First-principles data

Task: estimate the v2-sregTM result for C40 tantalum disilicide in P6422, hexagonal (-1.5% (0001) biaxial strain).
Answer: density of states within about 0.2 eV of the Fermi level 0.374 states/eV per atom

Task: estimate the DFT-HSE06 result for Mo2IrCo2Pt3 in Pmm2, orthorhombic.
Answer: density of states within about 0.2 eV of the Fermi level 0.462 states/eV per atom, spin polarisation near the Fermi level 25.10 % and largest spin moment on one atom 2.370 μB

Task: estimate the DFT-PBEsol result for HfTaGe in P4/nmm, tetragonal.
Answer: density of states within about 0.2 eV of the Fermi level 0.352 states/eV per atom

Q: What does DFT-PBEsol give for Mn2Ta5 in I4/mmm, tetragonal?
A: The density of states within about 0.2 eV of the Fermi level is 1.092 states/eV per atom, the spin polarisation near the Fermi level is 20.03 % and the largest spin moment on one atom is 0.418 μB.

Q: What does LDA (VWN) give for TiMo5 in P-3m1, trigonal?
A: The density of states within about 0.2 eV of the Fermi level is 0.538 states/eV per atom.

Q: What does DFT-PBEsol give for MnFeCo2Ni in Fmm2, orthorhombic (-1.2% (001) biaxial strain)?
A: The density of states within about 0.2 eV of the Fermi level is 1.475 states/eV per atom, the spin polarisation near the Fermi level is -16.80 %, the largest spin moment on one atom is 2.184 μB, the energy relative to the unstrained cell is 4.107 meV/atom and the mean in-plane stress, positive in tension is -5.397 GPa.

Task: estimate the HSE12+SOC result for NbW2Ge2Si4 in Fmm2, orthorhombic ([010] axis strained uniaxially by -2.25%).
Answer: density of states within about 0.2 eV of the Fermi level 0.220 states/eV per atom

Q: What does DFT-HSE06 give for NbCoSe2 in P-4m2 (+3.6% biaxial strain in the (001) plane, other dimensions held)?
A: The density of states within about 0.2 eV of the Fermi level is 0.357 states/eV per atom, the spin polarisation near the Fermi level is 24.02 % and the largest spin moment on one atom is 1.909 μB.

Q: What does optB88-vdW give for IrGe in P63mc?
A: The density of states within about 0.2 eV of the Fermi level is 0.578 states/eV per atom, the mean Fermi velocity is 5.399 10⁵ m/s and the energy relative to the Pnma structure is 480.1 meV/atom.

Task: estimate the DFT-HSE06 result for TaW2C in Cmmm, orthorhombic.
Answer: density of states within about 0.2 eV of the Fermi level 0.448 states/eV per atom and mean Fermi velocity 4.712 10⁵ m/s

Task: estimate the DFT-PBEsol result for Ca4Ni4Al in C2/m, monoclinic (+1.5% (010) biaxial strain) (remark: doubtful).
Answer: density of states within about 0.2 eV of the Fermi level 0.532 states/eV per atom

Task: estimate the r2SCAN+SOC result for Nb3GaN in Cmcm, orthorhombic (-0.8% (001) biaxial strain).
Answer: density of states within about 0.2 eV of the Fermi level 0.468 states/eV per atom

Task: estimate the DFT-PBEsol result for palladium(II) fluoride (PdF2) in Fm-3m, cubic.
Answer: density of states within about 0.2 eV of the Fermi level 1.820 states/eV per atom, mean Fermi velocity 1.721 10⁵ m/s and energy relative to the rutile structure 219.0 meV/atom

Task: estimate the WC result for YLi2Ga2 in I4/mmm.
Answer: density of states within about 0.2 eV of the Fermi level 0.474 states/eV per atom

Task: estimate the DFT-HSE06 result for Fe2Pd3Ni3 in Pmmm (remark: doubtful: it relaxed to a cell whose proportions differ from the given one's by over 8%).
Answer: density of states within about 0.2 eV of the Fermi level 0.294 states/eV per atom, spin polarisation near the Fermi level -27.16 %, shear modulus (Hill average) 64.65 GPa, Young's modulus (Hill average) 169.1 GPa, largest spin moment on one atom 3.632 μB and Poisson's ratio (Hill average) 0.307

Task: estimate the TASK result for MnCo2Al in Fm-3m (-1.5% biaxial strain in the (001) plane).
Answer: density of states within about 0.2 eV of the Fermi level 0.658 states/eV per atom, mean Fermi velocity 3.089 10⁵ m/s, spin polarisation near the Fermi level -33.75 % and largest spin moment on one atom 3.277 μB

Q: What does optPBE-vdW give for V4Ni3Co in P4/mmm, tetragonal?
A: The density of states within about 0.2 eV of the Fermi level is 1.460 states/eV per atom.

Task: estimate the DFT-r2SCAN result for Zr2PtNi3Si4 in P-4m2, tetragonal.
Answer: density of states within about 0.2 eV of the Fermi level 0.432 states/eV per atom, shear modulus (Hill average) 77.12 GPa, Young's modulus (Hill average) 203.8 GPa, elastic constant C11 287.4 GPa, elastic constant C12 114.0 GPa and elastic constant C13 157.1 GPa

Q: What does MVS give for Co3Ag2Cu2 in Cm, monoclinic (at 15 GPa)?
A: The density of states within about 0.2 eV of the Fermi level is 0.700 states/eV per atom, the spin polarisation near the Fermi level is -64.06 % and the largest spin moment on one atom is 1.866 μB.

Task: estimate the DFT-PBEsol result for vanadium digermanide (VGe2) in I4/mmm, tetragonal.
Answer: density of states within about 0.2 eV of the Fermi level 0.425 states/eV per atom and mean Fermi velocity 4.856 10⁵ m/s

Task: estimate the AM05 result for V5RuGe2 in P-4m2, tetragonal.
Answer: density of states within about 0.2 eV of the Fermi level 0.561 states/eV per atom

Q: What does DFT-PBEsol give for BaSrNiSbO6 in F-43m, cubic?
A: The density of states within about 0.2 eV of the Fermi level is 0.166 states/eV per atom.

Task: estimate the DFT-PBEsol result for Cu4LiAl in C2/m (+2% uniaxial strain along [001], other dimensions held).
Answer: density of states within about 0.2 eV of the Fermi level 0.293 states/eV per atom, energy relative to the unstrained cell 2.726 meV/atom and uniaxial stress, positive in tension 3.565 GPa

Q: What does PBEsol+SOC give for ψ-Au3In2?
A: The density of states within about 0.2 eV of the Fermi level is 0.281 states/eV per atom.

Task: estimate the WC result for Zr4WC4 in I4/m, tetragonal.
Answer: density of states within about 0.2 eV of the Fermi level 0.415 states/eV per atom

Q: What does DFT (LDA) give for Pt4Co4Al in I4/mmm, tetragonal?
A: The density of states within about 0.2 eV of the Fermi level is 1.081 states/eV per atom, the spin polarisation near the Fermi level is -47.10 %, the shear modulus (Hill average) is 106.9 GPa, the Young's modulus (Hill average) is 278.5 GPa, the elastic constant C11 is 361.1 GPa and the elastic constant C12 is 129.6 GPa.

Q: What does DFT-HSE06 give for La2FeIr4Si3 in P-4m2, tetragonal (remark: not the ground state)?
A: The density of states within about 0.2 eV of the Fermi level is 0.413 states/eV per atom, the spin polarisation near the Fermi level is -15.72 % and the largest spin moment on one atom is 3.290 μB.

Task: estimate the DFT-HSE06 result for CoPtNi3Al3 in Amm2, orthorhombic.
Answer: density of states within about 0.2 eV of the Fermi level 0.375 states/eV per atom

Q: What does DFT (LDA) give for Al4NAs3 in Amm2 (at 8 GPa)?
A: The density of states within about 0.2 eV of the Fermi level is 0.120 states/eV per atom.

Task: estimate the DFT-HSE06 result for TiMoCN in R3m.
Answer: density of states within about 0.2 eV of the Fermi level 0.282 states/eV per atom and mean Fermi velocity 6.987 10⁵ m/s

Task: estimate the OFR2 result for Ca2HfSc3Ir4 in C222, orthorhombic.
Answer: density of states within about 0.2 eV of the Fermi level 0.439 states/eV per atom

Task: estimate the DFT-r2SCAN result for Nb2TaAu2 in I4/mmm, tetragonal.
Answer: density of states within about 0.2 eV of the Fermi level 0.641 states/eV per atom, shear modulus (Hill average) 67.48 GPa, Young's modulus (Hill average) 181.3 GPa, elastic constant C11 256.6 GPa, elastic constant C12 177.6 GPa and elastic constant C13 146.5 GPa